Calculated properties

At the r²SCAN+D4 level, HAsO2 in Pca21 shows a formation energy of -1.16 eV per atom.

According to r2SCAN, LiScO2 in Fd-3m has a formation energy of -3.20 eV per atom.

At the r2SCAN level, MgSc2F8 in Amm2 shows a formation energy of -4.08 eV per atom.

According to PBEsol, CaTc2Si2 in I4/mmm has a formation energy of -0.45 eV per atom.

According to r²SCAN+rVV10, CaTiN2 in P4/nmm has a formation energy of -1.70 eV per atom.

At the PBEsol level, RbNa3Mg4F12 in Cmcm shows a formation energy of -3.22 eV per atom.

According to r²SCAN+rVV10, Cs2(HF2)Br in C2/m has a formation energy of -2.31 eV per atom.

At the vdW-DF3-opt2 level, KCdI3 in Cmcm shows a formation energy of -0.93 eV per atom.

At the r2SCAN level, Si2P4O3F2 in C2 shows a formation energy of -1.98 eV per atom.

At the r2SCAN level, NaCo2P2 in I4/mmm shows a formation energy of -0.52 eV per atom.

According to r2SCAN, Mg2Cu in Fddd has a formation energy of -0.10 eV per atom. Experimentally, it has a formation enthalpy of -6.95 kcal/mol (298 K).

At the r2SCAN level, YZrS in P4/nmm shows a formation energy of -1.46 eV per atom.

According to r²SCAN+D4, Li2CdO2 in P-4m2 has a formation energy of -1.66 eV per atom.

At the r2SCAN level, LaRh2P2 in P4/nmm shows a formation energy of -1.23 eV per atom.

At the r2SCAN level, WSI in F-43m shows a formation energy of -0.51 eV per atom.

At the r²SCAN+rVV10 level, Li2Si3O7 in Pbcm shows a formation energy of -2.91 eV per atom.

At the PBEsol level, Y2ScMg2Ga in P4/mmm shows a formation energy of -0.27 eV per atom.

At the r2SCAN level, Mn2TlAsSe in I4mm shows a formation energy of -0.57 eV per atom.

At the r2SCAN level, Ca3Sb5AsO18 in P321 shows a formation energy of -1.99 eV per atom.

At the r2SCAN level, Na4WO5 in P-1 shows a formation energy of -2.18 eV per atom.

According to PBEsol, CsYbAuHg3 in P3m1 has a formation energy of -0.41 eV per atom.

According to r2SCAN, K2(HTeO3)2·H2O in P21 has a formation energy of -1.27 eV per atom.

According to r²SCAN+rVV10, AcBiBr in Cmcm has a formation energy of -1.56 eV per atom.

According to r2SCAN, NaPt3B2 in P6/mmm has a formation energy of -0.37 eV per atom.